DFT results

## low-density amorphous InGaZnO4 (5.24 g/cm³), Ga atom (bonded to 4 O; 3.24 Å from the defect) at interstitial H (charge +1; as a hydroxyl; nearest metals Ga at 2.4 Å, Zn at 2.5 Å, In at 2.9 Å, Zn at 2.9 Å and Zn at 3.0 Å)
HSE06 on r2SCAN geometries results
remark: such values missed their lab check; a learned potential made the glass; includes a lasting rearrangement of the glass
⁷¹Ga NMR quadrupolar coupling parameter C_Q: 13.6 MHz

## initial complex formed between Ru(CH2CHCHCH2)(CO)2 and Si2H6 in the gas phase before the oxidative-addition step that yields Ru(CH2CHCHCH2)(SiH3)2(CO)2, total electron spin 0
r2SCAN-D4//ωB97X-D3(BJ) results
remark: not checked against measurements
H(298 K) − ΣH(free reactants, 298 K): -113.9 kJ/mol

## gas-phase reaction Co(iPr-amd)2 + NH3 → Co(NH2)(iPr-amd) + HiPr-amd, iPr-amd: N,N'-diisopropylacetamidinato
PBE0-D3(BJ) results
remark: not checked against measurements
298 K reaction enthalpy: 96.8 kJ/mol
ΔS_rxn at 298 K and 1 bar: 56 J/(mol K)

## gaseous Ni(EtCp)(OH), name: (ethylcyclopentadienyl)(hydroxo)nickel
PBE0-D3(BJ)//ωB97X-D3(BJ) results
remark: not checked against measurements
vertical ionisation energy (VIE): 7.93 eV
adiabatic ionization potential: 7.68 eV

## zincblende InP (space group F-43m), complex formed by a nitrogen atom occupying a phosphorus lattice site and a missing phosphorus atom (N(P)–v(P)), charge +3, Cs symmetry, atom: the defect's N, with 4 In as neighbours
r2SCAN results
on-site force constant along the stiffest axis (all other atoms fixed): 12.3 eV/Å²
middle eigenvalue of the on-site force-constant matrix with all other atoms held fixed: 9.33 eV/Å²
on-site force constant along the softest direction (all other atoms fixed): 7.56 eV/Å²

## amorphous SiO2 with 4.1 OH/nm², reaction O-H* + SiH3(nBu) → O-SiH2(nBu)* + H2 (SiH3(nBu) = butylsilane), surface cell area 1.45 nm², p = 10 Pa
transition-state theory on ωB97M-V//r2SCAN+rVV10 results
remark: r2SCAN+rVV10 missed its lab check on sticking probabilities; one patch of a glass that a learned potential made; the slab has a lower form
Arrhenius Ea of the reaction from the adsorbed state at 250 °C: 1.58 eV
log10 of the forward rate constant from the adsorbed state (s⁻¹) at 250 °C: -4.1
log10 of the rate constant of the reverse reaction in s⁻¹ at 250 °C: -14.2
log10 of the reaction probability at 250 °C: -15.1

## GeAsSe (space group Pnna), Si on Se's site
r2SCAN+rVV10 results
closest silicon–germanium distance, charge state +2: 2.34 Å
Si off-site displacement, q = +2: 1.08 Å
closest silicon–germanium distance, charge state 0: 2.36 Å
Si off-site displacement, q = 0: 0.75 Å
closest silicon–germanium distance, charge state -1: 2.42 Å
Si off-site displacement, q = -1: 0.58 Å

## MeOH adsorbed on bare TiN(111), ending in Ti, coverage 1.08 per nm², intact
r2SCAN+rVV10 results
remark: the slab's magnetism is unchecked; the slab's magnetism is probably much exaggerated; at best metastable, as a reacted form is lower in r2SCAN+rVV10
minimum O-Ti distance between adsorbate O and surface Ti: 2.29 Å
largest change in C-O bond length on adsorption: 0.047 Å
largest change in O-H bond length on adsorption: 0.027 Å
largest change in C-H bond length on adsorption: -0.007 Å

## vapor-phase elimination of atomic Cl from GeCl2(OH2) to give GeCl(OH2)
CCSD(T)//ωB97X-D3(BJ) results
remark: not checked against measurements
bond dissociation energy (BDE) at 0 K: 4.14 eV

## tetragonal lutetium platinum silicide (LuPt2Si2) (space group I4/mmm), cell and coordinates from the r²SCAN meta-GGA
r2SCAN with spin–orbit coupling + Boltzmann transport with a constant mean free path results
remark: the same calculation in r2SCAN missed its lab check
295 K Hall concentration (unsigned, from the mean Hall coefficient): 3.65 ×10²² cm⁻³
Hall mobility at 295 K normalized to a 1 nm mean free path: 1.40 cm2/V·s

## H2/Cl/Si0.5Ge0.5(100)-(2×1) with 1 ML Cl, i.e. one Cl per surface dimer atom, not dissociated, surface concentration 0.82E14 cm-2
r2SCAN+rVV10 results
remark: not checked against measurements; one random arrangement of the alloy
E_ads (negative for stable adsorption): -0.04 eV

## adsorbate-free buckled-dimer Si(100)-p(2×2) surface, one impact of a neutral 15 eV Ar atom, incident along the normal, aimed at a point 0.1 Å from the middle of the widest gap between the top atoms, on a line that passes 2.00 Å from Si 1.4 Å below the top and 0.10 Å from Si 2.7 Å below the top, slab at 0 K, depths below the host's highest atom, negative above it
r2SCAN molecular dynamics results
remark: one trajectory, not a mean
potential energy gain after 671.7 fs: 4.34 eV

## the gas-phase reaction CH3 → CH2 + H
ωB97M-V//PBE0-D3(BJ) results
BDE at 298 K: 462.4 kJ/mol
free energy change ΔG for the reaction at 298 K, 1 bar: 428 kJ/mol
free energy change ΔG for the reaction at 500 K, 1 bar: 404 kJ/mol
free energy change ΔG for the reaction at 700 K, 1 bar: 379 kJ/mol

## isolated neutral S–Ir atom pair, unrestricted formalism, lowest electronic state obtained
scalar-relativistic r2SCAN results
net number of unpaired electrons at 0.3 Å: 1
net number of unpaired electrons at 0.35 Å: 1
net number of unpaired electrons at 0.4 Å: 1
net number of unpaired electrons at 0.45 Å: 1
net number of unpaired electrons at 0.5 Å: 1
net number of unpaired electrons at 0.6 Å: 1

## amorphous HfO2 with 6.7 OH/nm², (cyclopentadienyl)tris(dimethylamido)hafnium adsorbed on a full inhibitor layer of butanethiol (bound by BuSH + OH* → C4H9S* + H2O; 3.3 per nm²), surface cell area 1.19 nm², p = 10 Pa
transition-state theory on ωB97M-V//r2SCAN+rVV10 results
remark: not checked against measurements; one patch of a glass that a learned potential made; with estimated vibrations
common logarithm of the fraction of sites occupied by the intact molecule at equilibrium at 250 °C, disregarding reactions: -6.4

## clean W(110), reaction Hf(NEtMe)4 → C12H31HfN4* + H* (by C-H scission; Hf(NEtMe)4 = tetrakis(ethylmethylamido)hafnium) at a full inhibitor layer of aniline (bound by aniline → C6H6N* + ½ H2; 2.0 per nm²), slab cell with a surface area of 1.48 nm²
r2SCAN+rVV10 results
remark: an unconfirmed saddle
atoms-in-molecules (AIM) charge of the reacting W atom at the transition state: 0.21 e
atoms-in-molecules (AIM) charge of the reacting C atom at the transition state: 0.17 e
atoms-in-molecules (AIM) charge of the reacting H atom at the transition state: -0.18 e

## isolated neutral B–F atom pair, lowest state found, E(AB) − E(A) − E(B)
scalar-relativistic CCSD(T) results
remark: not checked against measurements
interatomic potential at 0.6 Å: 69.78 eV
interatomic potential at 0.7 Å: 31.68 eV
interatomic potential at 0.8 Å: 11.46 eV
interatomic potential at 0.9 Å: 0.953 eV
interatomic potential at 1 Å: -4.303 eV
interatomic potential at 1.1 Å: -6.721 eV

## polar o-phase (Pca21) Hf0.5Zr0.5O2 (010) film with 8 layers of metal ions and vacuum on both sides, polar c axis, layer-by-layer Hf/Zr ordering, 2 adsorbed H2O per face per 27 Å² surface unit cell
HSE06 on r2SCAN+rVV10 geometries results
remark: not checked against measurements; sensitive to the arrangement of H; the k-mesh can miss a band edge
E_vac − E_VBM averaged over both surfaces: 7.80 eV
depth of the conduction band minimum below the vacuum level, averaged over both faces: 2.07 eV
calculated Eg (counting any surface states): 5.73 eV

## MoHOCl3* → MoOCl3* + H* on Mo(110)
RPBE//rev-vdW-DF2 results
remark: this method puts whole depositions too far uphill
ΔE of reaction with adsorbates at infinite separation: -0.31 eV

## the gas-phase ligand exchange Ru(MeCp)2 + AlH3 → RuH(MeCp) + AlH2(MeCp)
ωB97M-V//ωB97X-D3(BJ) results
Eckart tunnelling correction κ for the highest-energy TS at 100 °C: 1
Eckart tunnelling correction κ for the highest-energy TS at 200 °C: 1
Eckart tunnelling correction κ for the highest-energy TS at 300 °C: 1
Eckart tunnelling correction κ for the highest-energy TS at 400 °C: 1

## Cu ad-cluster of 4 atoms on Pt(111), unreacted with the surface
r2SCAN+rVV10 results
remark: this method missed its lab check; the program warned about an electronic state
energy of the heaped or upright form less the flat-lying form: 0.89 eV

## Si–Si bond cleavage by water in the Si cluster model Si(OH)3-SiH3 in the aqueous phase, 1 further explicit water, in pure water, associative path
DLPNO-CCSD(T)/CBS//B3LYP-D4 plus ωB97M-V/SMD solvation results
remark: this method missed its lab check
ΔG‡ at 25 °C (maximum rise in G from the reactants or any prior minimum): 128.6 kJ/mol
base-10 logarithm of the per-bond Eyring rate (s⁻¹) in neat water at 25 °C: -9.7

## gaseous IrBr⁺, quartet, cation of: iridium monobromide
B2GP-PLYP-D3(BJ)//ωB97X-D3(BJ) results
remark: the doublet is spin-contaminated, so the true gap may differ much
electronic energy of the S = 1/2 state relative to the S = 3/2 state: 0.54 eV

## an isolated pair of neutral He and Y atoms, lowest electronic state found, spin-unrestricted
scalar-relativistic MP2 results
remark: unlike r2SCAN's
net number of unpaired electrons at 0.125 Å: 3
net number of unpaired electrons at 0.2 Å: 3
net number of unpaired electrons at 0.25 Å: 3
net number of unpaired electrons at 0.7 Å: 1
net number of unpaired electrons at 0.8 Å: 1
net number of unpaired electrons at 0.9 Å: 1